Simulation summary

HSE06 run on VO₂(M1) (space group P2₁/c, No. 14) finished: E_form = -2.58 eV atom⁻¹; vs observed: formation enthalpy -714.1 kJ/mol (298 K)
r2SCAN run on RaLiSF (space group Cmcm, No. 63) finished: E_form = -2.66 eV atom⁻¹
r²SCAN+rVV10 run on Hf₅MgTe₂ (space group I4/mcm, No. 140), no spin finished: E_form = -0.28 eV atom⁻¹
r²SCAN+rVV10 run on Sr2MgP2 (space group P21/c) finished: E_form = -1.23 eV atom⁻¹
HSE06 run on UCs₂O₄ (space group I4/mmm, No. 139) finished: E_form = -2.75 eV atom⁻¹; vs observed: formation enthalpy -1928 kJ/mol (298.15 K)
PBE run on TiCl₃ (space group R3̄c, No. 167) finished: E_form = -1.56 eV atom⁻¹; vs observed: TiCl3 (phase not stated): formation enthalpy -172.3 kcal/mol (298 K, reduction equilibria)
r2SCAN run on Fe₂LaSrO₆ (space group R3̄, No. 148) finished: E_form = -2.55 eV atom⁻¹
HSE06 run on Li₄SiO₄ (space group Cmcm, No. 63) finished: E_form = -2.45 eV atom⁻¹; vs observed: Li4SiO4 (P21/m): formation enthalpy -552.5 kcal/mol, or -2.6621 eV/atom (298 K, crystalline, from the elements)
r²SCAN+U run on Ti7F27 (space group P1) finished: E_form = -3.58 eV atom⁻¹
r²SCAN+U run on MnNiAc₂O₆ (space group P4/mmm, No. 123) finished: E_form = -2.81 eV atom⁻¹
r²SCAN+rVV10 run on Au3NbTe4 (space group P-43m) finished: E_form = -0.24 eV atom⁻¹
HSEsol run on Be₂MgP₂ (space group P3̄m1, No. 164) finished: E_form = -0.57 eV atom⁻¹
r2SCAN run on 1:2 ordered perovskite Nb₂MgBa₃O₉ finished: E_form = -3.21 eV atom⁻¹
r²SCAN+U run on FeCo₃Cs₃O₈ (space group P2, No. 3) finished: E_form = -1.41 eV atom⁻¹
PBE run on ScY₂GdO₆ (space group P1̄, No. 2) finished: E_form = -3.54 eV atom⁻¹
r²SCAN+rVV10 run on AgSbSeS (space group P-1) finished: E_form = -0.24 eV atom⁻¹
r2SCAN run on AuPtPd (space group P4/nmm, No. 129) finished: E_form = -0.04 eV atom⁻¹
r2SCAN run on Mn₂O₅S (space group I4₁/amd, No. 141) finished: E_form = -1.73 eV atom⁻¹
r²SCAN+D3 run on Ti2N2BrCl (space group Pmmn) finished: E_form = -1.73 eV atom⁻¹
r2SCAN run on Tl₃CsF₄ (space group Cmm2, No. 35) finished: E_form = -2.09 eV atom⁻¹
PBE run on CsTe (space group P6̄2m, No. 189) finished: E_form = -0.90 eV atom⁻¹
r2SCAN run on BaZrB₂O₆ (space group R3̄c, No. 167) finished: E_form = -3.18 eV atom⁻¹
PBE run on CrRu2Ir5 (space group Cmmm) finished: E_form = -0.08 eV atom⁻¹
r2SCAN run on Ni₂BaO₂ (space group I4₁/amd, No. 141) finished: E_form = -1.39 eV atom⁻¹
r2SCAN run on Pt₂PaThP₂ (space group P6̄m2, No. 187) finished: E_form = -1.38 eV atom⁻¹
r2SCAN run on EuSb2O4Cl (space group P4/mmm) finished: E_form = -1.98 eV atom⁻¹
r²SCAN+U run on PdCoRb₂F₆ (space group P4/mmm, No. 123) finished: E_form = -2.41 eV atom⁻¹
r²SCAN+rVV10 run on Bi₄O₄TeCl (space group Cmmm, No. 65) finished: E_form = -1.10 eV atom⁻¹
r2SCAN run on PtBe5 (space group P63mc) finished: E_form = -0.47 eV atom⁻¹
r2SCAN run on BaCrHO2 (space group Cm) finished: E_form = -2.10 eV atom⁻¹
HSE06 run on MgNaKH₄ (space group I4mm, No. 107) finished: E_form = -0.24 eV atom⁻¹
r²SCAN+D4 run on Th₂ScAgSe₆ (space group P2₁/c, No. 14) finished: E_form = -1.73 eV atom⁻¹